Simulation summary

With r2SCAN ΔSCF on HSE06 geometries, we obtain for a Hf atom (bonded to 7 O at 2.04 to 2.29 Å; bonded to the added O; 3.1 Å into the amorphous HfO2 from the interface) at interstitial O (charge -2; 1.1 Å into the amorphous HfO2 from the interface) in a stack of amorphous SiO₂ capped with amorphous HfO₂ (remark: atoms' shifts narrowly missed their lab check; one small model of the interface; the frozen core made Hf's shifts 21% too large in test molecules) a change in the same atom's Hf 4f binding energy on introducing the defect of -0.89 eV.